ωB97M-V/SMD//B3LYP-D4 gives the aqueous-phase hydrolysis of the Ge-Si linkage by water in the Ge(SiH3)(OH)2-SiH3 cluster representing SiGe (direct pathway with no adduct intermediate, in pure water, 6 extra water molecules treated explicitly) (remark: this method missed its lab check; ωB97M-V's barriers for Ge and SiGe are far above those from measured etch rates) a gas-phase electronic part of the Gibbs energy barrier at 25 °C of 96.6 kJ/mol, a continuum solvation part of the Gibbs energy barrier at 25 °C of -4.4 kJ/mol, a zero-point part of the Gibbs energy barrier at 25 °C of 5.1 kJ/mol, a thermal enthalpy part of the Gibbs energy barrier at 25 °C of -5.0 kJ/mol and an entropic (-TΔS) part of the Gibbs energy barrier at 25 °C of 59.1 kJ/mol. ωB97M-V/SMD//B3LYP-D4 predicts that the aqueous cleavage of the Nb-O bond of NbO(OH)2-ONbO(OH)2 (a cluster model of Nb2O5) by HF2⁻ (3 further explicit waters, etchant at 1 mol/L, a path on which the metal first binds the new group) (remark: this method missed its lab check; rough, as its top isn't a saddle; the metal has fewer neighbors than in many solids, so may react far more easily than its film; the metal may hold too few waters; ωB97M-V's barriers on metals are below measured ones; forms with a further bridge, which can be much lower, were left out) has a gas-phase electronic part of the Gibbs energy barrier at 25 °C of 172.5 kJ/mol, a continuum solvation part of the Gibbs energy barrier at 25 °C of -114.7 kJ/mol, a zero-point part of the Gibbs energy barrier at 25 °C of -5.5 kJ/mol, a thermal enthalpy part of the Gibbs energy barrier at 25 °C of 0.1 kJ/mol and an entropic (-TΔS) part of the Gibbs energy barrier at 25 °C of -1.7 kJ/mol. ωB97M-V/SMD//B3LYP-D4 predicts that the aqueous cleavage of the In-O bond of InF2(H2O)-OIn(OH)2(H2O) (a cluster model of In2O3) by HF with H3O⁺ (3 further explicit waters, etchant at 1 mol/L, its parts already together, a path on which the metal first binds the new group) (remark: this method missed its lab check; the metal has fewer neighbors than in many solids, so may react far more easily than its film; the metal may hold too few waters; ωB97M-V's barriers on metals are below measured ones; forms with a further bridge, which can be much lower, were left out) has a gas-phase electronic part of the Gibbs energy barrier at 25 °C of -15.7 kJ/mol, a continuum solvation part of the Gibbs energy barrier at 25 °C of 75.9 kJ/mol, a zero-point part of the Gibbs energy barrier at 25 °C of -7.4 kJ/mol, a thermal enthalpy part of the Gibbs energy barrier at 25 °C of 2.9 kJ/mol and an entropic (-TΔS) part of the Gibbs energy barrier at 25 °C of -7.0 kJ/mol. ωB97M-V/SMD//B3LYP-D4 gives the aqueous cleavage of the Si-Si bond of Si(SiH3)(OH)2-SiH3 (a cluster model of silicon) by F⁻ (4 further explicit waters, etchant at 1 mol/L, associative path) (remark: this method missed its lab check) a gas-phase electronic part of the Gibbs energy barrier at 25 °C of -70.2 kJ/mol, a continuum solvation part of the Gibbs energy barrier at 25 °C of 39.4 kJ/mol, a zero-point part of the Gibbs energy barrier at 25 °C of 11.9 kJ/mol, a thermal enthalpy part of the Gibbs energy barrier at 25 °C of -2.4 kJ/mol and an entropic (-TΔS) part of the Gibbs energy barrier at 25 °C of 59.9 kJ/mol.